O vacancy with added H near the amorphous Al2O3/amorphous InGaZn4O7 interface, depth in a-Al2O3 = 0.1 Å, relative to interface 1 | DFT-HSE06 (remark: one site in one model; a nearby site is lower; a lower state of another sort isn't counted; a lower structure may be missing; not checked against measurements) | E_bind (> 0 if bound) relative to interstitial H 4.5 Å into amorphous Al2O3, E_F at CBM (a-InGaZn4O7): -0.20 eV